Calculated properties

[HSE06] α-Al2O3, F_{O}-Ca_{Al} pair, charge +2, spin 1, about C1 symmetry, nucleus: Ca with 1 F at 2.10 Å and 5 O at 2.14 to 2.28 Å, part of the defect, 4.06 Å from the atom with the most spin (remark: the isotropic part lacks core polarization): A_iso(⁴³Ca) = -12.3 MHz, anisotropic ⁴³Ca hyperfine constant b (A∥ = a + 2b) = 1.64 MHz
[HSE06] V_C near the interface of SiO2 on the 4H polytype of SiC, (1-100) face, 3.8 Å into the 4H-SiC from interface 2, at a site bonded to 4 Si (remark: one site in one model): net spin moment of the cell at charge 0 = 0.00 μB, minimum Si–Si distance across the vacancy (q = 0) = 2.69 Å
[r2SCAN on HSE06 geometries] AlN, Li_{Al}-Hf_{Al} pair, charge 0, spin 1/2, about C1 symmetry, nucleus: N with 4 Al at 1.88 to 1.90 Å, 2.89 Å from the atom with the most spin (remark: in a test radical the isotropic part was over 25% off the all-electron value): ¹⁴N isotropic hyperfine coupling constant = 4.66 MHz, ¹⁴N anisotropic hyperfine constant b (A∥ = a + 2b) = 3.12 MHz
[TASK] Si vacancy near the SiO2/Si(111) interface, 1.5 Å into the Si from interface 2, at a site bonded to 4 Si (remark: one site in one model; the defect moves or rebonds away from this site; includes a wider rearrangement of the stack; the carrier is trapped on other atoms nearby; the same calculation in HSE06 missed its lab check): U_eff (q = 0) = 1.37 eV
[r2SCAN+rVV10//rev-vdW-DF2] the reaction HCOOH* → HCOO* + H* on Rh(211) precovered with 1.7 (EtCp) per nm², 1.78 nm² cell (remark: the same calculation in rev-vdW-DF2 missed its lab check on clean surfaces' barriers; the slab's lower magnetic state isn't used; the clean surface's cell may differ in width): transition-state energy relative to that on the clean surface, both referenced to the gas phase = -0.07 eV
[r2SCAN+rVV10] a rearranged form of bare β-Si3N4(0001), after adsorbing 4.7 HF per nm², 1.50 nm² cell (remark: a rebuilt layer, which a real surface needn't reach; from a provisional projection): avg. ICOHP (Si–N back bonds, intact), before modification, surface Si binding 1 added F = -8.42 eV, back-bond strength as mean ICOHP after modification, intact Si–N bonds of surface Si bonded to 1 added F = -8.31 eV
[ωB97X-D3(BJ)] the gas-phase protolysis Ir(hfac)(CO)2 + HI → IrI(CO)2 + Hhfac, Hhfac: hexafluoroacetylacetone (enol), hfac: hexafluoroacetylacetonate: newly formed Ir–I bond distance in product 1 = 2.52 Å, Mayer bond order between the newly bonded Ir and I atoms in the first product = 1.04, Hirshfeld partial charge on the Ir atom of the first product = 0.05 e, distance between the newly bonded H and O atoms in the second product = 0.99 Å, Mayer bond order (MBO) of the newly formed H–O bond in the second product = 0.88
[LDA] sliding parallel MoSi2N4 bilayer, from AbBcBbA BcCaCcB to AbBcBbA CaAbAaC stacking, at +2% biaxial strain, sites lettered from the bottom, anions in capitals (remark: the same calculation in r2SCAN+rVV10 missed its lab check): FK-model width of a shear domain boundary = 7.10 nm
[RPBE//rev-vdW-DF2] reaction Mo(CH2CHCH2)Cp(CO)2* → MoCp(CO)2* + CH2CHCH2* on Mo(321) precovered with 1.8 (Cp) per nm², 1.67 nm² cell (remark: an adsorbate's ring lies on the surface, and has nearly left its metal; it may split as it lands; the barrier may be far too high, as the path may not begin at the reactant's lowest pose; DFT didn't follow the whole path): E_a from the adsorbed reactant = 0.48 eV
[r2SCAN+rVV10] α-AlF3(01-12) with one extra AlF3 formula unit, ligand transfer F* + Hhfac → hfac* + HF, which hands hfac to the added Al atom (originally bonded to 5 F), 1.92 nm² cell: ZPE correction to the activation energy from the adsorbed state = -0.10 eV, zero-point vibrational energy correction to the TS energy, with separated reactants as the zero of energy = -0.11 eV, zero-point energy correction to the pre-reaction adsorption energy = -0.01 eV
[HSE06] baddeleyite (ZrO2), point defect Pb_{Zr}, charge +1, spin 1/2, about C1 symmetry, nucleus: O with 3 Zr at 2.12 to 2.17 Å and 1 O at 2.31 Å, 2.31 Å from the atom with the most spin: a_iso(¹⁷O) = -55.0 MHz, ¹⁷O dipolar hyperfine coupling T (A∥ = a_iso + 2T) = -62.8 MHz, ¹⁷O quadrupole coupling constant = -6.36 MHz, nuclear quadrupole coupling asymmetry η = 0.22, Voronoi atomic spin population ρ = 0.392 electrons, N_s↑ − N_s↓ in the atom's PAW sphere = 0.009 electrons
[DD-r2SCAN] monoclinic HfO2 (P21/c), Ta on Hf's site next to interstitial H, net spin 0 μB at charge 0 and 1 μB at charge -1 (remark: such values missed their lab check): vertical luminescence energy for conduction-band electron capture, initial defect charge 0 = 0.26 eV, E_opt (vertical), electron photoionization to the conduction band from charge -1 = 2.12 eV
[HSE06 on r2SCAN geometries] amorphous Ga-Zn oxide (Ga:Zn = 1:1), O atom (bonded to 1 Ga and 3 Zn; 3.16 Å from the defect) at interstitial H (charge +1; as a hydroxyl; nearest metals Zn at 2.5 Å, Ga at 2.5 Å, Ga at 2.5 Å, Ga at 2.6 Å and Zn at 2.8 Å) (remark: such values missed their lab check; a learned potential made the glass; includes a lasting rearrangement of the glass; the sign means little, as η is near 1): ¹⁷O quadrupole coupling constant (C_Q) = -3.47 MHz
[r2SCAN+rVV10] 1L SnSiSeTe (SnS-type, top Si/Se, bottom Sn/Te), second-lowest form kept from a search in a 2×2 cell, on the polar form's lattice, space group P1 (remark: not checked against measurements; the gap closes away from the polar form, so it's sensitive to the k-mesh; only roughly relaxed, and may have returned to the polar or another known form): energy referenced to the polar state = -156.00 meV per 4-atom cell
[LDA on r2SCAN+rVV10 geometries] short-circuited Mo(110)/wurtzite Al0.67Sc0.33N(0001)/Mo(110) capacitor, 8 cation planes thick, ordered alloy with zigzag chains of the rarer cation, bcc Mo strained to fit the film, single domain, with Y in place of all the outermost cations at its top interface, polarized away from the top interface (remark: not checked against measurements; carriers spilled into the film in r2SCAN+rVV10, so barriers and fields reflect a pinned band edge, not the interface): change in electron barrier height at the top interface relative to the stoichiometric interface = -1.27 eV
[r2SCAN+rVV10] antipolar orthorhombic (Pbca) HfO2 doped with 12.5 cat.% Ti, clamped to the polar phase's (111) plane at -2% biaxial strain, in its own lowest orientation, one quasi-random Hf28Ti4O64 cell: effective coordination number of titanium = 6.5, average bond length of Ti = 2.026 Å, effective coordination number of hafnium = 6.8, average bond length of Hf = 2.116 Å, effective coordination number of oxygen = 3.4, average bond length of O = 2.100 Å
[rev-vdW-DF2//r2SCAN+rVV10] Si–Co–Si-terminated CoSi2(111) dosed from the pristine state to 16.4 adsorbed O per nm², removal of one surface atom as CoO(g), 1.10 nm² cell (remark: not checked against measurements; a rebuilt layer, which a real surface needn't reach; an upper bound; r2SCAN+rVV10's magnetism here may be an artefact; the slab may be too thin): lowest-energy removal cost among the sites examined, any ligands taken off the surface = 8.54 eV
[HSE06-D3(BJ)//r2SCAN+rVV10 with a ωB97M-V cluster correction] Ge(111), with one H on each top Ge atom, etch step (*Ge)SiF3 → *GeF + SiF2(g) (SiF2 leaving), 1.25 nm² cell (remark: not checked against measurements): reaction energy to the adsorbed products, before desorption = 2.44 eV
[HISS] a Si dangling bond (backed by two N and one O) with As in place of the Si near the interface of Si4O5N2 on Si(001), 4.1 Å into the amorphous Si4O5N2 from interface 1 (remark: one site in one model; not checked against measurements): passivation reaction energy (negative if exothermic) exchanging atoms with grey As and Si (Fermi level at mid-gap of Si) = 2.63 eV
[HSE06] interstitial hydrogen in amorphous indium magnesium oxide (In:Mg = 5:1), 18 sampled sites that can trap electrons, Fermi level at the conduction band minimum (remark: a learned potential made the glass; not checked against measurements): site fraction with stable q = +1 = 100 %
[RPBE//rev-vdW-DF2] O3(ads) on O-precovered Ir(211) with an O areal density of 9.1 × 10^14 cm⁻², 1.09 nm² cell (remark: the same calculation in rev-vdW-DF2 missed its lab check on clean surfaces; the layer rearranges into a higher form than its reference, and a lower one may exist; an adsorbed state may be short-lived; it may split as it lands; the layer has a lower arrangement that the search missed; the search may have missed a lower arrangement of the layer): energy of adsorption (negative = exothermic) = -0.03 eV
[rev-vdW-DF2 on r2SCAN+rVV10 geometries] non-crystalline GeS2, reaction S-S + HCl → S-Cl + H-S of one molecule with one S-S bond, at one 2.06 Å bond picked for a low transition state, with the attacked S bonded to 1 S and 1 Ge, and the leaving S to 2 S at an angle of 107° to the bond (remark: not checked against measurements; a learned potential made the glass): ΔE(free molecule + empty glass → pre-reaction complex) = -0.11 eV
[LDA] polar orthorhombic (Pca21) Hf0.5Zr0.5O2 with La on 6.25% of the cation sites, Gd on 6.25% of the cation sites and compensating vacancies on 3.12% of the O sites, stress-free, one quasi-random Hf14Zr14La2Gd2O62 cell, single domain, axis 1 the long one and 3 along the polarization as counted from fluorite (remark: not checked against measurements): elastic constant C44 = 73 GPa, elastic constant C55 = 70 GPa, elastic constant C66 = 97 GPa
[HISS] bixbyite In2O3, point defect Mn_{In}, on the In site with 6 O neighbours at a mean 2.19 Å, net spin 3 μB at charge +1 and 4 μB at charge 0, in a metastable form at charge +1 (remark: such values missed their lab check): vertical luminescence energy for conduction-band electron capture, initial defect charge +1 = 0.41 eV, E_opt (vertical), electron photoionization to the conduction band from charge 0 = 3.25 eV
[PBE0-D3(BJ) on r2SCAN+rVV10 geometries] non-crystalline La2Si2O7, reaction La-O + H2 → La-H + H-O of one molecule with one La-O bond, at one 2.36 Å bond picked for a low transition state and for a low product, with the attacked La bonded to 7 O, and the leaving O to 3 La at angles of 109° and 110° to the bond (remark: a learned potential made the glass): calculated band gap E_g at Γ of the pristine host (no molecule present) = 6.59 eV, calculated reactant-state energy gap of the cell at the Gamma point (molecule alongside) = 6.76 eV
[PBEsol on r2SCAN+rVV10 geometries] a shorted capacitor of polar (Pca21) Hf0.5Zr0.5O2 (001) between Ta-ended TaN(111) electrodes, 8 cation planes thick, ordered alloy, rock-salt TaN strained to fit the film, abrupt single-domain model, polarization counted from cubic fluorite, with 1/2 H added for each outermost cation at its top interface (remark: not checked against measurements; an electrode reconstructed; such voltages were far off in lab checks, mostly with the wrong sign): V_bi at D = 0 (top electron barrier minus bottom) = -0.36 V
[DD-r2SCAN] 3C-SiC (F-43m, #216), point defect Mg_{Si}, net spin 3 μB at charge +1 and 2 μB at charge 0: mass-weighted lattice relaxation ΔQ between the +1 and 0 charge states = 0.80 amu^½ Å, maximum ionic displacement between the +1 and 0 charge states = 0.06 Å
[DD-RSH-CAM] ordered Sc0.125Al0.875N (Cm, #8), point defect Sr_{Sc}, an ordered alloy (remark: this method missed its lab check): acceptor level (1-/0) above E_v = 2.26 eV, acceptor level (1-/0) below E_c = 3.74 eV
[r2SCAN on HSE06 geometries] GaAs, V_{As}-Ga_{As} pair, charge 0, spin 1/2, about C1 symmetry, nucleus: Ga with 1 Ga at 2.41 Å and 3 As at 2.45 to 2.50 Å, 2.41 Å from the atom with the most spin: Voronoi atomic spin population ρ = 0.019 electrons
[r2SCAN ΔSCF on r2SCAN+rVV10 geometries] Si(100)-(2×1), with one F on each dimer atom, Ta atom (in C8H24N4Ta; bonded to 4 N, and to F of the surface) of reacted Ta(NMe2)5 (split into C8H24FN4Ta (with F from the slab, with no bond to the surface) and C2H6N (on Si)), coverage 0.85 per nm² (remark: its lab check passed, but had no case like this; its calibration, in a metal, may not carry over; other products may be lower; less sure for a transition metal in a compound): binding energy E_b of the tantalum 4f7/2 level with respect to the vacuum level of the surface without adsorbates (calibrated to one measured line) = 30.33 eV
[r2SCAN+rVV10] Pd(111) + 1.0 Br nm⁻² (terrace), etch step *Pd + *Br → PdBr(g) (the Pd is an adatom, and takes Br from the terrace), 1.05 nm² cell (remark: r2SCAN+rVV10's magnetism here may be an artefact): ZPE correction to E_a = -0.01 eV
[r2SCAN] amorphous In-Ga-Zn oxide (In:Ga:Zn = 3:2:1), Ga atom (bonded to 5 O at 1.81 to 2.09 Å), defect-free, quenched sample 4 (remark: such values missed their lab check; a learned potential made the glass): ⁷¹Ga quadrupolar coupling constant C_Q = -25.8 MHz, asymmetry parameter of the nuclear quadrupole interaction = 0.24